Calculated properties

When an O atom (bonded to 1 In and 2 Ga; 2.91 Å from the defect) at an O vacancy (charge 0; the missing O was bonded to 2 In and 1 Ga; nearest metals Ga at 1.5 Å, In at 1.8 Å, In at 2.5 Å, Ga at 3.4 Å and Zn at 3.5 Å) in amorphous 3:1:2 indium-gallium-zinc oxide is calculated with r2SCAN meta-GGA (remark: such values missed their lab check; a learned potential made the glass), the ¹⁷O C_Q is 4.89 MHz and the electric-field-gradient (EFG) asymmetry η is 0.21.